Computed values

α-cristobalite SiO2(101) surface with 4.9 single silanol groups per nm², loss peak (mostly the O-H stretch of OH bonded to Hf; the higher in wavenumber of 2 such) in the infrared difference spectrum (after less before, reacting groups only, field normal to the surface, 20 cm-1 line width) of the step Hf-O-H* + Zr(NMe2)4 → Hf-O-Zr(NMe2)3* + HNMe2 (earlier: HfCl4 binds at O-H and loses Cl as HCl, then H2O replaces the grafted group's Cl with OH, releasing HCl (three times)), simulation cell of 1.6 nm² by r²SCAN+rVV10 (remark: not checked against measurements; the product may have lower forms) -> infrared intensity lost (per cell, as that of one line of the same height) 100 km/mol
hydroxylated (001) surface of monoclinic HfO2 with 7.6 bridging OH groups per nm², loss peak (mostly the O-H stretch of weakly hydrogen-bonded OH bonded to two Hf) in the infrared difference spectrum (after less before, reacting groups only, field normal to the surface, 20 cm-1 line width) of the step O-H* + O-HfCl3* → (O)2HfCl2* + HCl (earlier: HfCl4 binds at O-H and loses Cl as HCl; one surface proton had also moved), simulation cell of 1.1 nm² by r²SCAN+rVV10 (remark: not checked against measurements; the product may have lower forms) -> infrared intensity lost (per cell, as that of one line of the same height) 39 km/mol
a-InGaZnO4 with 6.9 surface OH sites per nm², loss peak (mostly the bend of OH bonded to Al and In) in the infrared difference spectrum (after less before, reacting groups only, field normal to the surface, 20 cm-1 line width) of the step O-AlCl2* + H2O → O-AlCl(OH)* + HCl (earlier: AlCl3 monomer binds at O-H and loses Cl as HCl), simulation cell of 1.2 nm² by r²SCAN+rVV10 (remark: not checked against measurements; one small patch, and a learned potential made the glass; noisy force constants; the product may have lower forms) -> infrared intensity lost (per cell, as that of one line of the same height) 6.2 km/mol
H-terminated Ge(001)-(2×1), loss peak (mostly the antisymmetric Ge-H stretch of GeH2 bonded to two Ge) in the infrared difference spectrum (after less before, reacting groups only, field normal to the surface, 20 cm-1 line width) of the step H* + H* → H2(g) (with both atoms from the first of two neighbouring top atoms that aren't dimerised (GeH-H and GeH-H); each site atom also has an outer H), simulation cell of 2.6 nm² by r²SCAN+rVV10 (remark: not checked against measurements; the product may have lower forms) -> infrared intensity lost (per cell, as that of one line of the same height) 19 km/mol